## Zr3Ir2PdAl3 (10-10) (P-62m), 18.5 Å thick
BEEF-vdW results
remark: doubtful: it includes the strain energy of another functional's geometry
surface formation energy: 2.18 J/m²

## Y3GaSi3 (Imm2), (100) surface, 9.7 Å film
HISS results
remark: doubtful: it includes the strain energy of another functional's geometry
surface formation energy: 1.29 J/m²

## Y5Bi4S (001) (I4/m), 12.3 Å thick
HSE03 results
remark: doubtful: it includes the strain energy of another functional's geometry
surface formation energy: 0.44 J/m²

## HfTi3C2N2 (11-20) (R3m), 4.6 Å thick
MACE-MPA-0 (machine-learned potential) results
surface formation energy: 3.09 J/m²

## Ca2NbN3 (C2/c), (001) surface, 5.3 Å film
r²SCAN results
surface formation energy: 1.33 J/m²

## Ni2InTe (100) (Pbcm), 7.9 Å thick
LDA results
remark: doubtful: it includes the strain energy of another functional's geometry
surface formation energy: 1.47 J/m²

## Ru5Ir4 (I4/mmm), (100) surface, 16.1 Å film
PET-MAD-S 1.6 (machine-learned potential) results
surface formation energy: 3.09 J/m²

## CuAl2-type Ta2Ni (100), 12.3 Å thick
mBEEF results
remark: doubtful: it includes the strain energy of another functional's geometry
surface formation energy: 2.81 J/m²

## Pd5In2Ge (100) (Pbam), 11.2 Å thick
HSE results
remark: doubtful: it includes the strain energy of another functional's geometry
surface formation energy: 1.00 J/m²

## MgSc5Ir4 (110) (P4/mmm), 4.4 Å thick
r²SCAN results
surface formation energy: 1.54 J/m²

## Ca2AgIn (110) (Fm-3m), 7.9 Å thick
HISS results
remark: doubtful: it includes the strain energy of another functional's geometry
surface formation energy: 0.66 J/m²

## HfNb2CN2 (I4mm), (110) surface, 8.9 Å film
HISS results
remark: doubtful: it includes the strain energy of another functional's geometry
surface formation energy: 1.65 J/m²

## Zr4CoGa (P4/mcc), (110) surface, 9.2 Å film
HSE12s results
remark: doubtful: it includes the strain energy of another functional's geometry
surface formation energy: 1.72 J/m²

## ZrPd2Si2 (010) (Cmc21), 11.2 Å thick
HSE12s results
remark: doubtful: it includes the strain energy of another functional's geometry
surface formation energy: 1.94 J/m²

## Nb3Ge2 (100) (P4/mbm), 6.8 Å thick
r²SCAN results
surface formation energy: 2.30 J/m²

## MnSbTe (001) (P21/c), 8.9 Å thick
BEEF-vdW results
remark: doubtful: it includes the strain energy of another functional's geometry
surface formation energy: 0.44 J/m²

## ZrIr2Zn (110) (Fm-3m), 4.4 Å thick
GGA-PBEsol results
surface formation energy: 1.98 J/m²

## RbCo2Se2 (101) (I4/mmm), 3.7 Å thick
GGA-PBEsol results
surface formation energy: 0.62 J/m²

## Cd3S2Se (10-10) (P63mc), 7.3 Å thick
LDA results
remark: doubtful: it includes the strain energy of another functional's geometry
surface formation energy: 0.41 J/m²

## Ti4InGa (100) (C2/m), 13.5 Å thick
SevenNet-0 (machine-learned potential) results
surface formation energy: 1.98 J/m²

## YScCu (110) (I4mm), 7.0 Å thick
r2SCAN+D3(BJ)-ATM results
surface formation energy: 1.27 J/m²

## Co3Pt4Ni (I4/mmm), (100) surface, 3.8 Å film
GGA-PBEsol results
surface formation energy: 2.51 J/m²

## AgCu (P4/mmm), (110) surface, 4.1 Å film
SevenNet-l3i5 (machine-learned potential) results
surface formation energy: 1.06 J/m²

## ScPtIn2 (100) (I4/mmm), 6.7 Å thick
HSE results
remark: doubtful: it includes the strain energy of another functional's geometry
surface formation energy: 1.00 J/m²